Computed values

## V_O with added N near the a-HfO<sub>2</sub>/a-In<sub>2</sub>O<sub>3</sub> interface, d<sub>int</sub> = 2.4 Å (in a-In<sub>2</sub>O<sub>3</sub>, from interface #1)
DFT-HSE06 results
remark: one site in one model; this method missed its lab check
A<sub>iso</sub>(14N) of the atom with the highest spin population, q = +2: 26.1 MHz

## Ga vacancy near the interface of Al2O3 on GaN(0001), in GaN, 4.2 Å from interface 2 (GaN (000-1), N face, against Al<sub>2</sub>O<sub>3</sub>), 4 N neighbours
DFT-HSE06 results
remark: one site in one model; this method missed its lab check
A<sub>iso</sub>(14N) of the atom with the highest spin population, q = 0: 12.1 MHz

## vacant O site with 2 of the surrounding O atoms replaced by 2 N near the SiO<sub>2</sub>/InGaZnO<sub>4</sub> interface (both amorphous, model 2), d<sub>int</sub> = 1.3 Å (in a-InGaZnO<sub>4</sub>, from interface #2)
DFT-HSE06 results
remark: one site in one model; this method missed its lab check
A<sub>iso</sub>(14N) of the atom with the highest spin population, q = +2: 16.8 MHz

## an O vacancy with added N near the interface of amorphous HfO2 on amorphous InGaZn4O7, 0.2 Å into the amorphous HfO2 from interface 1
DFT-HSE06 results
remark: one site in one model; this method missed its lab check
A<sub>iso</sub>(14N) of the atom with the highest spin population, q = +3: 25.3 MHz

## O vacancy next to 2 substitutional N on 2 neighboring O sites, near the interface of amorphous Al<sub>2</sub>O<sub>3</sub> on amorphous InGaZnO<sub>4</sub>, d<sub>int</sub> = 1.5 Å (in a-InGaZnO<sub>4</sub>, from interface #1)
DFT-HSE06 results
remark: one site in one model; the defect moves or rebonds away from this site; this method missed its lab check
A<sub>iso</sub>(14N) of the atom with the highest spin population, q = +4: 14.2 MHz

## V_O with added N near the a-HfO<sub>2</sub>/a-InGa<sub>3</sub>Zn<sub>2</sub>O<sub>8</sub> interface, d<sub>int</sub> = 0.2 Å (in a-HfO<sub>2</sub>, from interface #1)
DFT-HSE06 results
remark: one site in one model; the passivant doesn't stay bonded at the defect; this method missed its lab check
A<sub>iso</sub>(14N) of the atom with the highest spin population, q = +4: 22.6 MHz